Calculations on Se for Si in plane 4 (site 8, with 4 Si as neighbours) at a contact of amorphous Ti0.50Si0.50 on Si, wide sample 7 with r2SCAN yield a volume added by the dopant of 3.30 Å³, an energy left once the dopant is taken out of 0.0034 eV and a volume change left once the dopant is taken out, in size of 0.13 Å³. With r2SCAN, we obtain for Al_Si at the a-Ti0.50Si0.50/Si contact (plane 3, site 3, 4 Si neighbours, wide sample 3) a volume added by the dopant of 3.63 Å³, an energy left once the dopant is taken out of -0.00059 eV and a volume change left once the dopant is taken out, in size of 0.18 Å³. With r2SCAN, we obtain for substitutional S on Ge site 24 (7 Ti neighbors) in the amorphous Ti0.50(Si,Ge)0.50 contact layer on Si0.5Ge0.5 (wide sample 6) a volume added by the dopant of -1.69 Å³, an energy left once the dopant is taken out of 0.047 eV and a volume change left once the dopant is taken out, in size of 0.43 Å³. Calculations on Sb replacing Ge in layer 3 at an amorphous Ti0.33(Si,Ge)0.67 contact to Si0.5Ge0.5 (sample 4, site 4, nearest neighbours: 1 Ti, 1 Ge, 3 Si) with r2SCAN yield a volume added by the dopant of 4.55 Å³, an energy left once the dopant is taken out of 0.0016 eV and a volume change left once the dopant is taken out, in size of 0.17 Å³. With r2SCAN, we obtain for Ga substituting for Si in plane 2 (site 1, 4 Si neighbors) at the a-Ti0.50Si0.50/Si interface, sample 23 a volume added by the dopant of -0.157 Å³, an energy left once the dopant is taken out of 0.00012 eV and a volume change left once the dopant is taken out, in size of 0.032 Å³. With r2SCAN, we obtain for sample 1 of Si0.5Ge0.5 contacted by amorphous Ti0.62(Si,Ge)0.38 with the Si atom at site 1 of plane 3 (adjacent to 2 Ge and 2 Si) replaced by In a volume added by the dopant of 8.12 Å³, an energy left once the dopant is taken out of 0.00056 eV and a volume change left once the dopant is taken out, in size of 0.10 Å³. With r2SCAN, we obtain for the a-Ti0.50Si0.50/Si contact with Si-site Sb in the film (wide sample #6, site #22, neighbors 5 × Ti, 2 × Si) a volume added by the dopant of 7.92 Å³, an energy left once the dopant is taken out of 0.0020 eV and a volume change left once the dopant is taken out, in size of 0.048 Å³. With r2SCAN, we obtain for sample 12 of Si0.5Ge0.5 contacted by amorphous Ti0.50(Si,Ge)0.50 with the Si atom at site 2 of plane 3 (adjacent to 2 Ge and 2 Si) replaced by As a volume added by the dopant of 3.01 Å³, an energy left once the dopant is taken out of 0.0019 eV and a volume change left once the dopant is taken out, in size of 0.23 Å³. Calculations on As substituting for Si in plane 2 (site 1, 4 Si neighbors) at the a-Ni0.50Si0.50/Si interface, sample 3 with r2SCAN yield a volume added by the dopant of 2.15 Å³, an energy left once the dopant is taken out of 0.00084 eV and a volume change left once the dopant is taken out, in size of 0.14 Å³. With r2SCAN, we obtain for B substituting for Si in plane 3 (site 1, 4 Si neighbors) at the a-Ti0.50Si0.50/Si interface, sample 11 a volume added by the dopant of -11.9 Å³, an energy left once the dopant is taken out of 0.00088 eV and a volume change left once the dopant is taken out, in size of 0.19 Å³. With r2SCAN, we obtain for sample 13 of Si0.5Ge0.5 contacted by amorphous Ti0.50(Si,Ge)0.50 with the Si atom at site 2 of plane 5 (adjacent to 1 Ge and 3 Si) replaced by Se a volume added by the dopant of 7.31 Å³, an energy left once the dopant is taken out of 0.00065 eV and a volume change left once the dopant is taken out, in size of 0.086 Å³. Calculations on P substituting for Si on the film side of the interface between Si and amorphous Ti0.50Si0.50 (sample 6, site 1, coordinated by 2 Ti and 4 Si) with r2SCAN yield a volume added by the dopant of -2.62 Å³, an energy left once the dopant is taken out of 0.00048 eV and a volume change left once the dopant is taken out, in size of 0.10 Å³. With r2SCAN, we obtain for Sb substituting for Ge in plane 3 of the Si0.5Ge0.5/amorphous Ni0.50(Si,Ge)0.50 interface (site 4, coordinated by 4 Si, sample 2) a volume added by the dopant of 7.83 Å³, an energy left once the dopant is taken out of -0.0028 eV and a volume change left once the dopant is taken out, in size of 0.049 Å³. With r2SCAN, we obtain for Se substituting for Si in plane 2 (site 2, 4 Si neighbors) at the a-Pt0.50Si0.50/Si interface, sample 4 a volume added by the dopant of 6.84 Å³, an energy left once the dopant is taken out of 0.00068 eV and a volume change left once the dopant is taken out, in size of 0.26 Å³. Calculations on B for Ge in the film (site 3, with 5 Ti and 2 Ge as neighbours) at a contact of amorphous Ti0.50(Si,Ge)0.50 on Si0.5Ge0.5, sample 3 with r2SCAN yield a volume added by the dopant of -0.653 Å³, an energy left once the dopant is taken out of -0.0015 eV and a volume change left once the dopant is taken out, in size of 1.0 Å³. Calculations on B substituting for Si in plane 3 (site 2, 4 Si neighbors) at the a-Ni0.50Si0.50/Si interface, sample 3 with r2SCAN yield a volume added by the dopant of -12.3 Å³, an energy left once the dopant is taken out of 0.00051 eV and a volume change left once the dopant is taken out, in size of 0.27 Å³. With r2SCAN, we obtain for sample 4 of the C-doped a-Ti0.62Si0.38/Si contact (dopant on Si site 11 of the film, coordination shell of 9 Ti) a volume added by the dopant of -0.213 Å³, an energy left once the dopant is taken out of -0.0014 eV and a volume change left once the dopant is taken out, in size of 0.29 Å³. With r2SCAN, we obtain for the Ga-on-Ge defect in atomic layer 3 (site 4, next to 2 Ge and 2 Si atoms) of the Si0.5Ge0.5/amorphous Ti0.50(Si,Ge)0.50 junction, sample 1 a volume added by the dopant of -0.499 Å³, an energy left once the dopant is taken out of 0.00082 eV and a volume change left once the dopant is taken out, in size of 0.12 Å³. Calculations on B for Ge in the film (site 5, with 5 Ti and 3 Ge as neighbours) at a contact of amorphous Ti0.50Ge0.50 on Ge, sample 3 with r2SCAN yield a volume added by the dopant of -4.75 Å³, an energy left once the dopant is taken out of 0.00021 eV and a volume change left once the dopant is taken out, in size of 0.14 Å³. Calculations on the Si/amorphous Mo0.33Si0.67 interface (sample 1) with Sn in place of Si at site 2 of layer 1 (neighboring atoms: 2 Mo and 3 Si) with r2SCAN yield a volume added by the dopant of 11.7 Å³, an energy left once the dopant is taken out of 0.022 eV and a volume change left once the dopant is taken out, in size of 1.1 Å³. Calculations on P substituting for Si in plane 4 (site 2, 4 Si neighbors) at the a-Co0.50Si0.50/Si interface, sample 1 with r2SCAN yield a volume added by the dopant of -1.22 Å³, an energy left once the dopant is taken out of 0.00041 eV and a volume change left once the dopant is taken out, in size of 0.27 Å³.